First-principles data

Crystal  Case  Theory  Remark  Transition-state energy relative to the gas-phase reactant [eV]
the reaction CH3CH2I* → CH2CH2I* + H* on Ru(0001) precovered with 1.9 (MeCp) per nm²  1.59 nm² cell  optB88-vdW//rev-vdW-DF2  the same calculation in rev-vdW-DF2 missed its lab check on clean surfaces' barriers; any barrier to entering the layer is left out; the saddle is mainly another motion than the bond's breaking; further bonds break past the saddle; the top lies below the separated reactants or products  -1.17
reaction AlH3(N(CH3)3)* → AlH3* + N(CH3)3* on Mo(110) precovered with 2.3 (Cp) per nm²  slab cell with a surface area of 1.75 nm²  r2SCAN+rVV10//rev-vdW-DF2  the same calculation in rev-vdW-DF2 missed its lab check on clean surfaces' barriers  -2.53